Calculated properties

WMoGe2Si2 [C2/m], (110) slab, 12.2 Å thick film by PET-OMat-S (machine-learned potential) => surface formation energy 1.69 J m-2
chalcopyrite CuInSe2 [I-42d], (110) slab, 8.2 Å thick film by PBEsol => surface formation energy 0.41 J m-2